Calculated properties

thermal ALD of Mo on Mo(111) from Mo((CH3)3CN)2(N(CH3)2)2, then O2 (doses: 10 Pa for 2 s then 100 Pa for 10 s, with 5 s purges) was studied in a mean-field microkinetic model on optB88-vdW//rev-vdW-DF2 (worse than guessing on published processes) (remark: this model missed its lab check; the model has no sink for the precursor's carbon, so any that stays limits growth; saturation is unsure, as dense layers rebuild the surface; self-limited growth), where its net Mo gain per ALD cycle at a substrate temperature of 400 °C equals 2.4 atoms/nm².